Simulation summary

Calculations on Cu2ZnSnTe2S2 in C2 with r²SCAN+rVV10 yield a magnetic moment per atom of 0.00 μB per atom.